DFT results

tetragonal PbTiO3 (P4mm) by GW (G0W0@PBE) -> calculated energy gap 3.24 eV
bcc Ti by GFN1-xTB (tight binding) -> stiffness matrix element C11 105.6 GPa, stiffness matrix element C12 147.5 GPa, stiffness matrix element C44 92.38 GPa
Mn2CoAuSb2 (R3m) by DFT-PBE -> volumetric mass density 8.820 g/cc, mean nearest-neighbor separation 2.541 Å, cell length a 4.291 Å, lattice parameter c 21.59 Å, average Au-site bond length (8 nearest neighbors) 2.755 Å
Ti4Ru5Ni (P4/mmm) by optB88-vdW (remark: doubtful) -> maximum local spin moment 0.232 μB
FeCo2Pt (P-6m2), on the lattice of FeCo2Ni by LAK -> calculated energy gap 0.00 eV
ordered In0.5Ga0.5P (Aem2) by DFT-PBE -> V/N 24.0 A^3/atom
InSb3Se2Te4, 2D form by DFT (LDA) (remark: doubtful) -> electron affinity (EA) 4.77 eV
RuCoNiSi6 (I4mm) by DFT-r2SCAN -> DOS within ~0.2 eV of EF 0.353 states/eV per atom
Ti4CN3 (Pm-3m), +1% uniaxial strain along [110] by GFN1-xTB (tight binding) -> V/N 9.4 A^3/atom
In6PAs5 (P3m1), +1.2% biaxial strain in the (0001) plane by GFN1-xTB (tight binding) -> total energy per atom referenced to zero strain 2.024 meV/atom, average of the two in-plane principal stresses (tension taken as positive) 0.966 GPa
TaW (P4/nmm) by optB88-vdW -> DOS within ~0.2 eV of EF 0.606 states/eV per atom, average Fermi velocity 7.139 10⁵ m/s
In6P4SbAs (C2), +1.8% shear strain between [100] and [010] by PET-MAD-S 1.6+D3(BJ) (machine-learned potential) -> total energy per atom referenced to zero strain 0.876 meV/atom, shearing stress 0.621 GPa
Li2FeTe2 (P-4m2), -0.5% biaxial strain in the (001) plane by DFT-PBE (remark: not the ground state) -> V/N 25.8 A^3/atom
NaBBr4 (Cmcm) by AM05 -> CBM effective mass 0.41 m_e
defect chalcopyrite HgGa2S4 (I-4) by DFT-r2SCAN -> orientationally averaged effective hole mass (harmonic average) 0.465 m_e
LaScAl2O6 (Imm2) by DFT-PBEsol (remark: without LO-TO splitting) -> highest optical phonon frequency at Γ 748 cm⁻¹